When diffusion of the pair of substitutional C and a vacancy on N sites along the Σ5 (310)[001] symmetric tilt grain boundary in rock-salt TiN is calculated with RPBE (remark: not checked against measurements), the segregation energy referenced to the identical defect in bulk TiN (negative values favor segregation) is -0.38 eV.